Crystal	Functional	Work of separation [J/m²]	Shortest distance across [Å]	Interface dipole [eV]
strontium zirconate (001) (Pnma)/AlInAs2(112) (P-4m2) [zincblende (110)]	r2SCAN+rVV10	1.52	1.78	-1.95